First-principles data

Task: estimate the HSEsol result for monoclinic CaY2Se4 (#12).
Answer: calculated E_g 2.41 eV